{"compound": "[010](101) symmetrical tilt boundary in β-tin", "method": "r²SCAN", "remark": "r2SCAN puts another bulk phase lower", "shortest Sn-Sn distance [Å]": 2.93}